Calculated properties

* Fe4Ge2Y [P42/mnm]: r2SCAN bulk modulus B 124 GPa
* Sb3Sc5Zn [P63/mcm]: r²SCAN+rVV10 magnetic moment 0.29 μB/atom
* F4MgSn [P-1]: r2SCAN hole self-trapping energy 0.91 eV, STH level depth 2.57 eV
* Co2FeNi2 [Cmmm]: r2SCAN G 98 GPa, tensile modulus 255 GPa
* AlBr6LiNi [P-1]: HSE06 computed energy gap 3.14 eV
* LiAu14Zn10In3 [P1]: r2SCAN G 24 GPa, tensile modulus 68 GPa
* ClNTa [R-3m]: r²SCAN+rVV10 enthalpy of formation -1.37 eV/atom
* FeIr8 [I4/mmm]: r2SCAN magnetic moment 0.20 μB/atom
* Ca2O8TeW [I-4]: DD-RSH-CAM with spin-orbit coupling computed energy gap 6.64 eV
* zirconium tungsten molybdate [P21]: r²SCAN+rVV10 magnetic moment 0.00 μB/atom
* Mo3OsPt2 [P4/mmm]: r2SCAN density ρ 15.96 g/cm3, energy relative to competing phases 65 meV per atom, cohesive energy 6.24 eV/atom, density of states at the Fermi level 0.54 per eV per atom
* Hf29RuN40 [C2/m], neutral N vacancy, N-rich: r2SCAN defect formation enthalpy ΔH_f 1.83 eV